Computed values

DFT-PBEsol gives ordered Hf0.25Zr0.5Ti0.25O2 (I-4, tetragonal) (remark: doubtful: the cell and its end members may not have kept one structure) an alloy formation enthalpy from the I41/a parent compounds HfZrO4 and ZrTiO4 of 3.401 meV/atom.
DFT-PBEsol gives ordered Ga0.4Al0.6P0.4As0.6 (Cm, monoclinic) a cell parameter a of 13.10 Å, a lattice parameter b of 3.951 Å, a c lattice constant of 9.672 Å and a β angle of the conventional unit cell of 119.5 °.
DFT-PBEsol gives a (010)-oriented TiNbO4 surface (Cmmm, orthorhombic) (6.8 Å thick) a D(E) averaged from about 0.2 eV below to about 0.2 eV above E_F of 0.686 states/eV per atom.
vdW-DF-cx predicts that Zn_{Al} (next to 4 P) in ordered In0.5Al0.5P0.75As0.25 (Pmm2, orthorhombic) (1 of 8 replaced) (remark: doubtful: it includes the strain energy of another functional's geometry) has an energy of substitution of 1.33 eV.
DFT-r2SCAN gives a (0001)-oriented slab of TaCo3 (thickness ≈ 10 Å, Al substituted for the outermost Co) a magnetization M of 0.19 μ_B/atom.
MACE-MPA-0 (machine-learned potential) predicts that Vac_{Ge}^{×} in argutite (GeO2) (O-rich environment, 24 atoms per supercell) has an E_f of 5.33 eV.
DFT-PBE gives Zr_{Nb} (site 2 of 2) in NbMoN2 (P3m1, trigonal) (1 of 8 replaced) an energy of substitution of -0.67 eV.
DFT-PBE predicts that a (110)-oriented slab of NaTl (thickness ≈ 8 Å, La substituted for the outermost Na) has a D(E) averaged from about 0.2 eV below to about 0.2 eV above E_F of 0.687 states/eV per atom.
DFT-r2SCAN predicts that Vac_{S}^{×} in a sheet of ordered GaSe0.75S0.25 (32-atom simulation cell) has a height difference Δz between the highest and lowest atoms of 4.938 Å, a mean outward relaxation of the nearest neighbours around the defect of -0.215 Å and a maximum host-atom displacement of 0.465 Å.
DFT (LDA) gives Vac_{Li}^{×} in LiPdGa2 (Fm-3m, cubic) (32-atom simulation cell) a D(E) averaged from about 0.4 eV below to about 0.4 eV above E_F of 0.248 states/eV per atom.
DFT-PBEsol predicts that a (100)-oriented Ni2B surface (I4/mcm, tetragonal) (7.5 Å thick) has a D(E) averaged from about 0.2 eV below to about 0.2 eV above E_F of 0.701 states/eV per atom.
PW91 predicts that a (100)-oriented slab of ordered PtGe0.5Si0.5 (approximately 8 Å in thickness, {110}-oriented with respect to the parent tetragonal axes) has a D(E) averaged from about 0.2 eV below to about 0.2 eV above E_F of 0.288 states/eV per atom.
DFT-PBEsol gives a (10-10)-oriented slab of AlN (thickness ≈ 8 Å, In substituted for the outermost Al) an ionization energy of 4.81 eV.
DFT-PBEsol predicts that the (110) surface of MnFe2Ni3 (Pmmm) (4.0 Å film) has a D(E) averaged from about 0.2 eV below to about 0.2 eV above E_F of 0.855 states/eV per atom, a spin polarization near the Fermi level of -56.06 % and a largest single-site spin moment (m_max) of 3.531 Bohr magnetons.
DFT-PBE gives In_{Ti} (site 2 of 2) in TiSiO4 (P2, monoclinic) (1 of 6 replaced) a total spin moment m_s of the cell of 1 Bohr magnetons and a largest single-site spin moment (m_max) of 0.118 Bohr magnetons.
DFT-PBE predicts that a (11-20)-oriented ordered Cd0.5Zn0.5Se0.25Te0.75 surface (R3m, rhombohedral) (4.4 Å thick) has an ionization energy of 5.50 eV.